orthorhombic U2CoPtSn [#26]
functional: MS0
remark: doubtful
N(E) within ~0.4 eV of EF: 1.752 states/eV per atom
near-EF spin polarization: 60.86 %
largest local magnetic moment (spin contribution): 1.727 μB

hexagonal Zr2AuC [#194], boron substituting for carbon (BC), 1/8 substitution
functional: r2SCAN meta-GGA
N(E) within ~0.4 eV of EF: 0.673 states/eV per atom

orthorhombic Ti5Al [#65]
functional: vdW-DF2
N(E) within ~0.4 eV of EF: 1.395 states/eV per atom

tetragonal yttrium tetraboride (YB4) [#127], strontium substituting for yttrium (SrY), 1/8 substitution
functional: HLE17
N(E) within ~0.4 eV of EF: 0.128 states/eV per atom

Pt3NiCuAl3 [R3], Pd substituting for Ni, 1 in 4
functional: vdW-DF3-opt1
N(E) within ~0.4 eV of EF: 0.406 states/eV per atom

monoclinic Sc3Pd2Ge4 [#12], arsenic substituting for germanium (AsGe) (9-fold site), 1/12 substitution
functional: r²SCAN+D3(BJ)
N(E) within ~0.4 eV of EF: 0.326 states/eV per atom

Mg3Ir2RhIn3 [P-62m], neutral In-on-Ir antisite, 27-atom cell
functional: r2SCAN meta-GGA
N(E) within ~0.4 eV of EF: 0.429 states/eV per atom

tetragonal Pd2CuIn [#123], cobalt substituting for copper (CoCu), 1/8 substitution
functional: DFT (PBEsol)
remark: doubtful
N(E) within ~0.4 eV of EF: 0.368 states/eV per atom
near-EF spin polarization: -32.02 %

trigonal Zr2N2Te [#164], neutral nitrogen vacancy (VN), calculated in a cell of 30 atoms
functional: HSE06 hybrid DFT
N(E) within ~0.4 eV of EF: 0.151 states/eV per atom

hexagonal Zr4AuSnC2 [#187], palladium substituting for gold (PdAu), 1/4 substitution
functional: HSE06 hybrid DFT
N(E) within ~0.4 eV of EF: 0.431 states/eV per atom

rhombohedral Ca2Mg3Zn [#166], gold substituting for zinc (AuZn), 1/4 substitution
functional: r²SCAN+SOC
N(E) within ~0.4 eV of EF: 0.600 states/eV per atom

tetragonal Sc2ZrGaN [#123], neutral scandium self-interstitial (Sc_i), calculated in a cell of 40 atoms
functional: r²SCAN+SOC
N(E) within ~0.4 eV of EF: 0.558 states/eV per atom

rhombohedral Co3Ga3Ge [#166], neutral cobalt on the germanium site (CoGe), calculated in a cell of 28 atoms
functional: HSE06 hybrid DFT
N(E) within ~0.4 eV of EF: 0.223 states/eV per atom
near-EF spin polarization: 25.39 %
total spin moment per cell: 13.46 μB
largest local magnetic moment (spin contribution): 2.165 μB

tetragonal Ag12AlSn3 [#123], gold substituting for silver (AuAg) (site 1 of 5), dopant: Au, 8.33%
functional: HSE06 hybrid DFT
remark: doubtful
N(E) within ~0.4 eV of EF: 0.239 states/eV per atom

trigonal Pd2In3 [#164], rhenium substituting for palladium (RePd), 1/12 substitution
functional: HISS
remark: doubtful
N(E) within ~0.4 eV of EF: 0.273 states/eV per atom

cubic TiCu2Al [#225], indium substituting for aluminum (InAl), 1/8 substitution
functional: HSE06 hybrid DFT
N(E) within ~0.4 eV of EF: 0.309 states/eV per atom